With rVV10+SOC, we obtain for Mn3Nb2Ti in No. 123 a DOS near EF (about ±0.2 eV) of 0.726 states/eV per atom, a maximum local spin moment of 0.146 μB and a largest orbital moment magnitude on any atom of 0.004 μB.
Calculations on NiHfC in No. 189 with DFT (LDA) (remark: doubtful: the average over energy may be far from the value at the Fermi level itself, and can even change the other way) yield a DOS near EF (about ±0.2 eV) of 0.300 states/eV per atom.